DFT results

Crystal  Space group  System  Theory  Remark  Result
reaction RhH(PF3)4(g) + AlI3(g) + H2(g) → RhAl(s) + 4 PF3(g) + 3 HI(g)  -  -  rev-vdW-DF2  this method missed its lab check, putting depositions too far uphill  electronic reaction energy 2.46 eV; reaction free energy with each gas at 1 bar (200 °C) -0.72 eV; reaction free energy with each gas at 1 bar (300 °C) -1.31 eV; reaction free energy with each gas at 1 bar (400 °C) -1.89 eV
amorphous TiO2 surface with an OH density of 4.1 nm⁻²  -  reaction O-[C6H11]* + MoCl5 → O-MoCl4* + [C6H11]Cl at a full inhibitor layer of 3-hexyne (bound by hexyne + H* → C6H11*; 2.7 per nm²), less one molecule per cell,, 1.46 nm² surface unit cell, gas-phase pressure of 10 Pa  transition-state theory on HSE06-D3(BJ)//r2SCAN+rVV10  not checked against measurements; an unconfirmed saddle; one patch of a glass that a learned potential made; the separated products may be too high; with estimated vibrations  log10 of the net rate per site in s⁻¹, ignoring competing reactions (250 °C) -3.7; log10 of the net rate per site in s⁻¹, ignoring competing reactions (400 °C) -2.5; log10 of the net rate per site in s⁻¹, ignoring competing reactions (550 °C) -2.3
wurtzite GaN  #186  N vacancy, q = +3  r2SCAN  a lower structure may have been missed; this charge state may not be the stable one  distance from the vacant site to Ga (the 3 nearest Ga) 2.35 Å; distance from the vacant site to Ga (the 4th nearest Ga) 2.44 Å
InGaZnO4 with an amorphous structure  -  Zn atom (bonded to 4 O; 3.46 Å from the defect) at an O vacancy holding one H (charge -1; as H on metal; the missing O was bonded to 3 In and 1 Ga; nearest metals In at 1.6 Å, In at 1.8 Å, In at 2.2 Å, Zn at 3.5 Å and Ga at 3.6 Å)  HSE06 on r2SCAN geometries  such values missed their lab check; a learned potential made the glass; metals trap two of the electrons, and in HSE06 such forms are almost never as stable as charge +1  quadrupole coupling C_Q of ⁶⁷Zn -14.9 MHz